First-principles data

hydroxylated α-Al2O3(0001), with 15.3 bridging OH per nm², etch step *Al + *OH + HBr(g) → *Al-Br + H2O(g) (HBr turning OH into H2O), 1.37 nm² cell | r2SCAN+rVV10 | Al-Br distance in the product between the atoms that were meant to bond 4.15 Å